Simulation summary

At the r²SCAN+rVV10 level, HCl/AlN(10-10) (9.7 molecules nm⁻² adsorbed on the clean surface) (0.93 nm² slab cell) (remark: a rebuilt layer, which a real surface needn't reach) shows a mean Bader charge (added H bonded to 1 N) of 0.39 e and a mean H-N bond length (added H bonded to 1 N) of 1.025 Å.